First-principles data

tetragonal Cd₄MgZn₃Te₈ (I4̄m2) | PBE+rVV10L (remark: doubtful: it includes the strain energy of another functional's geometry) | energy of mixing from CdZnTe2 and CdMgTe2 in the P-4m2 structure: 3.109 meV/atom